First-principles data

SCAN+rVV10 predicts that a neutral O-site vacancy (next to 1 Nb and 1 Ta) in cubic K4Ta3NbO12 [Im-3m] (40-atom cell, from the pure elements) has a formation energy of 6.4 eV.

r2SCAN meta-GGA predicts that a Ti-for-Cr substitution in monoclinic CrPd3Au2 [P2/m] (1 in 4) (remark: doubtful: it includes the strain energy of another functional's geometry) has a substitution energy of -2.0 eV.

DFT (PBEsol) predicts that a Ga-for-Sn substitution (site 2 of 2) in tetragonal TiPd12Sn3 [P4/mmm] (1 in 6) has a density of states within about 0.4 eV of the Fermi level of 0.403 states/eV per atom.

HSE06 hybrid DFT gives Ti substituting for Sc in a sheet of ScI3 (1 in 8) an electron affinity of 4.1 eV.

PET-MAD-S 1.6 (machine-learned potential) predicts that the rhombohedral GeSi8C(11-20) surface [R3m] (5.6 Å film) has a surface energy of 1.2 J/m2.

DFT-LDA predicts that PtTe [R-3m] has a density of states within about 0.4 eV of the Fermi level of 0.458 states/eV per atom.

r2SCAN meta-GGA predicts that the rhombohedral YBiO3(0001) surface [R-3] (9.8 Å film) has a surface energy of 0.9 J/m2.

HSEsol predicts that the hexagonal BaGa(11-20) surface [P63/mmc] (14.0 Å film) (remark: doubtful) has a density of states within about 0.2 eV of the Fermi level of 0.961 states/eV per atom.

r2SCAN meta-GGA predicts that a neutral Sn-on-Sc antisite defect (14-fold site) in rhombohedral Sc4RuRh2Sn [R-3m] (32-atom cell, from the pure elements) has a formation energy of 0.8 eV.

PET-OMat-S (machine-learned potential) gives the (100) surface of SrIrPdGa2 [P4/nmm] (8.7 Å film) a surface energy of 0.9 J/m2.

HISS predicts that orthorhombic In3NP2 [Cmc21] has a calculated band gap of 0.5 eV.

DFT (PBEsol) gives monoclinic HgS [Cm] a lattice constant a of 7.211 Å, a lattice constant b of 4.166 Å, a lattice constant c of 20.55 Å, a density of 7.563 g/cm³, a mean distance to the nearest neighbour of 2.548 Å and a mean distance from Hg to its 4 nearest neighbours of 2.550 Å. In experiments on HgS (cinnabar, P3121), the density is 8.19 g/cm³.

PBEsol+SOC gives hexagonal Gd2O3 (remark: doubtful) a largest spin moment on one atom of 6.736 μB and a largest orbital moment on one atom, in size of 0.016 μB.

HISS predicts that the (10-10) surface of Cs2SrMnBr6 [P-3m1] (13.3 Å film) has a calculated band gap of 5.2 eV.

HSEsol+SOC gives the (100) surface of Au2AgIn [I-4m2] (6.1 Å film) a density of states within about 0.2 eV of the Fermi level of 0.318 states/eV per atom.

DFT-LDA predicts that CaMg2InO [P4/mmm] has a calculated band gap of 0.0 eV.

DFT (PBEsol) predicts that rock-salt InAs has a formation energy of -0.1 eV/atom. Measurements on InAs (ZnS type, F-43m) find a formation enthalpy of -57.7 kJ/mol (298 K).

HSE06 hybrid DFT predicts that a neutral In-on-Ba antisite defect (18-fold site) in hexagonal Ba3In5 [P63/mmc] (32-atom cell, Ba-rich) (remark: doubtful: it includes the strain energy of another functional's geometry) has a formation energy of 2.6 eV.

DFT (PBEsol) predicts that Au3AgCu2 [P4/mmm] has a bulk modulus of 161 GPa.

GW (G0W0 from r²SCAN) predicts that Ag2TeI6 [P-31m] has a calculated smallest direct gap of 2.369 eV.

DFT (PBEsol) gives orthorhombic TaWMo [Fmm2] a formation energy of -0.1 eV/atom.

rev-vdW-DF2 gives a Cl-for-Se substitution (site 1 of 2) in trigonal Nb2MoSe2Te4 [P3m1] (1 in 8) (remark: doubtful: the cells may differ in a second way, such as a distortion that only some of them made, so their differences needn't come from the stated change) a density of states within about 0.4 eV of the Fermi level of 0.725 states/eV per atom.

PET-OMat-S (machine-learned potential) predicts that orthorhombic Pd2Au5Zn [Pbam] has a bulk modulus of 138 GPa.

HSE06 hybrid DFT predicts that an Al-for-Ga substitution (5-fold site) in tetragonal Ca2Ir4ZnGa3 [P-4m2] (6.67% Al) has a density of states within about 0.4 eV of the Fermi level of 0.281 states/eV per atom.